| Compound | Space group | Case | Functional | Remark | Result | measured |
|---|---|---|---|---|---|---|
| spinel CdIn2O4 | Fd-3m | Mo substituting for In, 1 in 8 | r²SCAN | doubtful: the moment doesn't fit the electron count, so bands are partly filled on this k-mesh | total spin moment ms of the cell 2.795 μB; largest local spin magnetic moment μ_spin 1.843 μB | - |
| trigonal AlSiCN | No. 156 | substitutional Bi on the Si site (Bi_Si), 1 in every 18 substituted | HSE | - | computed max. energy gap near EF 2.301 eV; computed gap between the highest occupied and lowest unoccupied levels 0.878 eV; total spin moment ms of the cell 1 μB; largest local spin magnetic moment μ_spin 0.217 μB | - |
| monoclinic ZnAg2SiS4 | No. 7 | - | r2SCAN+D3(BJ) | - | computed max. energy gap near EF 2.308 eV; computed gap between the highest occupied and lowest unoccupied levels 2.308 eV | optical gap 3.28 eV |
| (100) monoclinic Bi2Ba4S surface | No. 12 | slab thickness = 12.3 Å | r²SCAN | - | valence band maximum below the vacuum level 2.31 eV | - |
| trigonal AuPt2Sr6 | No. 162 | - | PET-MAD-S 1.6 (machine-learned potential) | without LO-TO splitting | highest optical phonon frequency at Γ 141 cm-1 | - |
| tetragonal AlNb4B | No. 124 | neutral vacancy on the Nb sublattice (V_Nb), 24-site supercell, all Δμ = 0 relative to the elemental phases | HSE | doubtful: it includes the strain energy of another functional's geometry | defect formation energy 4.58 eV | - |
| trigonal Ge3Si7C2 | No. 156 | neutral interstitial O atom (O_i), 36-site supercell, all Δμ = 0 relative to the elemental phases | r2SCAN+D3(BJ) | doubtful: the cells may differ in a second way, such as a distortion that only some of them made, so their differences needn't come from the stated change | defect formation energy -3.14 eV | - |
| (100) orthorhombic AlHf2Si2 surface | No. 71 | slab thickness = 5.7 Å | HSE | - | computed energy band gap 0.00 eV | - |
| (110) orthorhombic RhNb surface | No. 51 | slab thickness = 7.8 Å | r²SCAN | - | average DOS within approximately ±0.2 eV of the Fermi level 0.785 states/eV per atom | - |
| triclinic Al6PAsSb4 | No. 1 | neutral native P interstitial (P_i), 48-site supercell, all Δμ = 0 relative to the elemental phases | HSE | doubtful: it includes the strain energy of another functional's geometry | defect formation energy 1.97 eV | - |
| Mn2Au4Pd3 | C2/m | - | AM05 | not the ground state; doubtful: it includes the strain energy of another functional's geometry | ΔEf -0.13 eV/atom | - |
| (110) anatase titanium(IV) oxide surface | No. 141 | slab thickness = 4.0 Å | GGA-PBEsol | - | surface energy γ 1.59 J m-2 | TiO2 (anatase, I41/amd): mean surface energy 0.7 J/m² |